DFT results

[PBEsol + Boltzmann transport] fluorite PtAl2(110) under a thin melt-quenched Al2O3 layer, film areal density 51×10¹⁴ cm⁻², averaged over 2 structural models, A = 148 Å² (remark: the same calculation in r2SCAN missed its lab check on pure metals; a learned potential made the layer): non-specularity 1 − p of electron scattering (0 if specular) = 0.893, current-direction-averaged slope of film resistivity versus inverse thickness per surface, thick-film limit = 12.94 μΩ cm nm, (ρ_film − ρ0)·t/2 for a thick film with two identical surfaces, j ∥ [1-10] = 12.26 μΩ cm nm, (ρ_film − ρ0)·t/2 for a thick film with two identical surfaces, j ∥ [001] = 13.62 μΩ cm nm